With r²SCAN ΔSCF on r²SCAN+rVV10 geometries, we obtain for a C atom (in C8H11O2Si; bonded to H and 2 C; one of 5 alike) of reacted SiPh(OMe)3 (split into C8H11O2Si (on O) and CH3O (on Si)) on dried a-SiO2 with strained, exposed Si atoms and 1.4 free OH groups per nm² (surface coverage 0.69 nm⁻²) (remark: not checked against measurements; one small patch, and a learned potential made the glass; the surface is metastable, as it has a lower form; other products may be lower) a core-level C 1s binding-energy shift (relative to C bonded to H and 2 C in gaseous SiPh(OMe)3, 1.39 and 1.39 Å from its heavy neighbours) of -0.61 eV, an initial-state part of the C 1s shift (relative to C bonded to H and 2 C in gaseous SiPh(OMe)3, 1.39 and 1.39 Å from its heavy neighbours) of -0.02 eV and a final-state (screening) part of the C 1s shift (relative to C bonded to H and 2 C in gaseous SiPh(OMe)3, 1.39 and 1.39 Å from its heavy neighbours) of -0.59 eV.